With PET-MAD-S 1.6 (machine-learned potential), we obtain for Ge2Bi3SbTe8 [Cm] (remark: doubtful: it includes the strain energy of another functional's geometry) an energy of mixing from GeSb2Te4 and GeBi2Te4 in the R3m structure of 0.012 meV/atom.